crystal	symmetry	system	method	remark	common logarithm of the equilibrium Cl-to-host atom ratio in solid solution at 100 °C	common logarithm of the equilibrium Cl-to-host atom ratio in solid solution at 400 °C	common logarithm of the equilibrium Cl-to-host atom ratio in solid solution at 800 °C
TaSi2	P6222	interstitial Cl, under 1 bar of Cl2, if no compound forms	r2SCAN meta-GGA	not checked against measurements	-95.5	-54.9	-36.1
Ti2AlC	P63/mmc	interstitial Cl, under 1 bar of Cl2, if no compound forms	r2SCAN+rVV10 on rescaled r2SCAN geometries	not checked against measurements	-12.9	-9.5	-7.8
Fe	Im-3m, #229	Cl at an interstitial site (Cl_i), ferromagnetic phase, Cl2 pressure of 1 bar, in the absence of compound formation	PBEsol on rescaled RPBE geometries	not checked against measurements; the small cell strains the interstitial, raising its energy	-67.4	-39.2	-26.0
Ti2N	P42/mnm, #136	Cl at an interstitial site (Cl_i), Cl on the N site with the host atom pushed off it, p(Cl2) = 1 bar, assuming no compound formation	r2SCAN meta-GGA	not checked against measurements; the lowest interstitial has a host atom off its site, which may take a high barrier to reach; in the undisturbed crystal it would dissolve less, bind to vacancies more strongly and perhaps move faster	-26.3	-16.6	-12.1